According to r2SCAN+rVV10 with HSE06 band edges, R-3c Cr2O3(01-12) on P3221 SiO2(10-10) has a valence band offset of Cr2O3 with respect to SiO2 of 1.53 eV and a conduction band offset of Cr2O3 with respect to SiO2 of -1.79 eV.